EuYSi4N7 (P63mc) by r²SCAN shifted to the HSE06 gap => refractive index at long wavelengths 2.11, electronic permittivity 4.47, refractive index at 589 nm 2.17, birefringence at long wavelengths 0.013, birefringence at 589 nm 0.020, Abbe number 22
NbVRu2Sb2 (Pm) by r2SCAN => net moment 0.00 μB per atom
rhombohedral BaMn(BO3)2 (R-3, No. 148) by r²SCAN+U => computed band gap 2.26 eV
orthorhombic La4GeBiN (Cmcm, No. 63) by r²SCAN+rVV10 => nearest neighbours (La–N) 2.38 Å, nearest neighbours (La–Ge) 3.14 Å, nearest neighbours (La–Bi) 3.37 Å
tetragonal Ca4Bi2Sb (I-42d, No. 122) by HSE06 => computed band gap 0.00 eV
tetragonal CdGa2Po4 (I-4, No. 82) by r²SCAN+rVV10 => energy above hull 0.0 meV/atom, cohesive energy 2.70 eV/atom, density 7.45 g/cm³, formation energy with spin-orbit coupling -0.169 eV/atom
hexagonal Ti4ZnAlO2 (P-6m2, No. 187) by r2SCAN => elastic constant (C11) 277 GPa, elastic constant (C12) 85.0 GPa, elastic constant (C13) 114 GPa, elastic constant (C33) 270 GPa, elastic constant (C44) 114 GPa
CoIr (Pmmn) by r2SCAN => states at the Fermi level per eV per atom of its element (Co 3d) 1.12, states at the Fermi level per eV per atom of its element (Ir 5d) 0.87
tetragonal LiAm5Se8 (I-4, No. 82) by r2SCAN => volume 24.4 Å³ per atom
rhombohedral KNaPb2Br6 (R3, No. 146) by r²SCAN+rVV10 => field gradient Vzz (K) 0.84 ×10²¹ V/m², field gradient's asymmetry (K) 0.00, quadrupole coupling size (K) 1.22 MHz, highest NQR line (K) 0.611 MHz, field gradient Vzz (Na) 0.111 ×10²¹ V/m², field gradient's asymmetry (Na) 0.00
rhombohedral InSnO2 (R-3m, No. 166) by r2SCAN => field gradient Vzz (In) 6.91 ×10²¹ V/m², field gradient's asymmetry (In) 0.00, quadrupole coupling size (In) 129 MHz, highest NQR line (In) 21.5 MHz, field gradient Vzz (Sn) 10.1 ×10²¹ V/m², field gradient's asymmetry (Sn) 0.00
monoclinic lanthanum aluminum oxide (LaAlO3) (P21/c, No. 14) by r2SCAN => electrons per atom (filled shells, La 5d) 1.1, band centre from the valence band top (filled shells, La 5d) -1.92 eV, electrons per atom (filled shells, La 4f) 0.2, band centre from the valence band top (filled shells, La 4f) -1.03 eV, electrons per atom (filled shells, Al 3p) 0.7, band centre from the valence band top (filled shells, Al 3p) -2.51 eV
Li2RuBr6 (P-31m) by r²SCAN+rVV10 => mean Bader basin volume (Li) 3.6 Å³, mean Bader basin volume (Ru) 14.0 Å³, mean Bader basin volume (Br) 33.8 Å³
tetragonal In2GeTe4 (I-42m, No. 121) by r²SCAN+rVV10 => permittivity at 633 nm (ε1) 13, permittivity at 633 nm (ε2) 6.0
Ag3PaCl8 (C222) by r²SCAN+rVV10 => hole mass (along b) 1.1 m_e, hole mass (along a) 2.2 m_e, hole mass (along c) 2.3 m_e
Na2AgMnBr5 (Cmc21) by r²SCAN+U+rVV10 => nearest neighbours (Mn–Br) 2.56 Å, nearest neighbours (Ag–Br) 2.65 Å, nearest neighbours (Na–Br) 2.95 Å